TaOsIr in Ama2 / DFT (r2SCAN) / shear modulus of elasticity: 86 GPa / Young's modulus: 237 GPa
CrV3O6 in P1 / r2SCAN+U / shear modulus of elasticity: 99 GPa / Young's modulus: 260 GPa
La2Fe2GaGe3 in P1 / DFT (r2SCAN) / shear modulus of elasticity: 59 GPa / Young's modulus: 143 GPa
LuAlO2F2 in C2/c / DFT (r2SCAN) / shear modulus of elasticity: 87 GPa / Young's modulus: 220 GPa
CaLaTiNbO6 in Cc / DFT (r2SCAN) / shear modulus of elasticity: 72 GPa / Young's modulus: 190 GPa
Cs4Ag2VPS8 in P1 / DFT (r2SCAN) / shear modulus of elasticity: 6 GPa / Young's modulus: 16 GPa
ZrB4 in P4/mbm / DFT (r2SCAN) / shear modulus of elasticity: 113 GPa / Young's modulus: 287 GPa
ZnCO3·5H2O in P-1 / r2SCAN+rVV10 / shear modulus of elasticity: 14 GPa / Young's modulus: 35 GPa
Ba2Si(BF4)2F6 in P1 / DFT (r2SCAN) / shear modulus of elasticity: 17 GPa / Young's modulus: 44 GPa
magnesium orthosilicate (Mg2SiO4) in P1 / DFT (r2SCAN) / shear modulus of elasticity: 49 GPa / Young's modulus: 100 GPa; vs measured: Mg2SiO4 (forsterite, Pnma): shear modulus = 82 GPa (298 K, polycrystalline average); Mg2SiO4 (orthorhombic, Pnma): Young's modulus = 201 GPa (293 K, polycrystal average from single-crystal data)
Pd3Tl in P63/mmc / DFT (r2SCAN) / shear modulus of elasticity: 36 GPa / Young's modulus: 100 GPa
6H-silicon carbide / DFT (r2SCAN) / shear modulus of elasticity: 203 GPa / Young's modulus: 469 GPa; vs measured: shear modulus = 183 GPa (α (mainly 6H), ceramic, pressureless sintered with B, residual graphite, density 3.163 g/cm3, ultrasonic wave speeds), Young's modulus = 450 GPa (6H, approximate value)